Simulation summary

| formula | symmetry | system | theory | calculated VBM–CBM gap [eV] |
|---|---|---|---|---|
| TlCdAsBr$_6$ | P312, No. 149 | - | DFT (LDA) | 2.43 |
| Au2In2Bi | Cmc21 | (100) surface, 8.6 Å film | PBEsol+D3(BJ) | 0.00 |
| orthorhombic As<sub>3</sub>Ba<sub>2</sub>Ta(100) surface | Cmcm | thickness t = 19.2 Å | hybrid DFT (HSE06) | 0.00 |
| PtGeSb | P21/c | (001) surface, 8.8 Å film | hybrid DFT (HSE06) | 0.00 |
| V4InGaC2 | P-6m2 | - | DFT (r2SCAN) | 0.00 |
| orthorhombic F<sub>3</sub>OV | Cmc2<sub>1</sub> | 2D sheet, 1L | HSE06+D3 | 5.20 |
| tetragonal TaV<sub>2</sub>W<sub>3</sub> | P4/mmm | - | DFT (r2SCAN) | 0.00 |
| monoclinic Al<sub>2</sub>Ga<sub>3</sub>N<sub>2</sub>Sb<sub>3</sub> | Cm | - | DFT (LDA) | 0.00 |